Computed values

Within MACE-MPA-0 (machine-learned potential), Ti2SiGe [P21/c] (2 + 2 superlattice) is found to have a bulk modulus of 145 GPa.
Within Stillinger-Weber (force field), Cd2ZnHgS4 [Pc] (2 + 2 superlattice) is found to have a bulk modulus of 66 GPa.
BaSrSb4 [Pm] (1 + 1 superlattice) was studied in PET-OMat-S (machine-learned potential), where its bulk modulus equals 29 GPa.
CsBaSb [P4/nmm] was studied in DFT (PBEsol), where its bulk modulus equals 13 GPa.
Within MACE-MPA-0 (machine-learned potential), ScTlCu2O4 [P-6m2] (2 + 2 superlattice) is found to have a bulk modulus of 115 GPa.
SrCaVO3 [P2/c] (2 + 2 superlattice) was studied in MACE-MPA-0 (machine-learned potential) (remark: not the ground state), where its bulk modulus equals 118 GPa.
Li2WS3 [R-3c] was studied in PET-OMat-S (machine-learned potential), where its bulk modulus equals 81 GPa.
Within MACE-MPA-0 (machine-learned potential), RuInSn [P4/nbm] (2 + 2 superlattice) is found to have a bulk modulus of 97 GPa.
CdHgSe2 [P-4m2] (3 + 3 superlattice) was studied in DFT (PBEsol), where its bulk modulus equals 52 GPa.
V2SnSb [Pmma] (2 + 2 superlattice) was studied in SevenNet-l3i5 (machine-learned potential), where its bulk modulus equals 119 GPa.
Within MACE-MPA-0 (machine-learned potential), AgScS2 [I-42d] is found to have a bulk modulus of 49 GPa.
Within PET-OMAD-S (machine-learned potential), TiNbPd4Al2 [P-6m2] (1 + 1 superlattice) is found to have a bulk modulus of 165 GPa.
Within SevenNet-0 (machine-learned potential), TbYCuInC [Pmm2] (2 + 2 superlattice) is found to have a bulk modulus of 84 GPa.
In the lab, GaN (P63mc) shows a bulk modulus of 187 GPa (wurtzite, high-pressure X-ray diffraction). Within DFT (PBEsol), wurtzite GaN [P63mc] is found to have a bulk modulus of 189 GPa.
TlRbLi2TeSe [Pmm2] (3 + 3 superlattice) was studied in MACE-MPA-0 (machine-learned potential), where its bulk modulus equals 17 GPa.
V2IrRh [Cmmm] (1 + 1 superlattice) was studied in DFT (PBEsol), where its bulk modulus equals 277 GPa.
Ir2SiGeP2 [Pm] (1 + 1 superlattice) was studied in DFT (PBEsol), where its bulk modulus equals 197 GPa.
Within PET-MAD-S 1.6 (machine-learned potential), Nb2Al3Pt3 [Pmmn] (2 + 2 superlattice) is found to have a bulk modulus of 167 GPa.
Within DFT (PBEsol), Nb2IrPtSi2 [P21/c] (2 + 2 superlattice) is found to have a bulk modulus of 250 GPa.
Ti4ZnGaN2 [P-6m2] (1 + 1 superlattice) was studied in PET-OMAD-S (machine-learned potential), where its bulk modulus equals 143 GPa.
Within DFT (PBEsol), Sr2LiCuP2 [Pmm2] (2 + 2 superlattice) is found to have a bulk modulus of 57 GPa.
Within PET-MAD-S 1.6 (machine-learned potential), AgHfZrPd [P4mm] is found to have a bulk modulus of 111 GPa.
Within PET-MAD-S 1.6 (machine-learned potential), VMoGe4 [Cmmm] (1 + 1 superlattice) is found to have a bulk modulus of 150 GPa.
Within SevenNet-0 (machine-learned potential), LaYTa2O8 [P2/c] (2 + 2 superlattice) is found to have a bulk modulus of 120 GPa.